crystal & symmetry & case & theory & result \\
\hline
LaRuSi3 & I4mm & dilute P solute & PBEsol & P solution enthalpy -1.01 eV; enthalpy of solution of P at saturation 0.44 eV; P solute misfit volume ΔV -1.0 Å³; ΔH$_{sol}$(saturation) − ΔH$_{sol}$(elemental reference) 1.45 eV \\
MgSi & #11 & dilute-limit P incorporation & r2SCAN & P solution enthalpy -0.59 eV; enthalpy of solution of P at saturation 1.01 eV; P solute misfit volume ΔV -3.8 Å³; ΔH$_{sol}$(saturation) − ΔH$_{sol}$(elemental reference) 1.60 eV \\
NiSi (nickel monosilicide) & #59 & dilute-limit P incorporation & r2SCAN & P solution enthalpy 0.42 eV; enthalpy of solution of P at saturation 0.72 eV; P solute misfit volume ΔV 0.2 Å³ \\
Zr$_6$N$_5$ & #12 & dilute-limit P incorporation & r2SCAN & P solution enthalpy -1.04 eV; enthalpy of solution of P at saturation 2.35 eV; P solute misfit volume ΔV 12.1 Å³ \\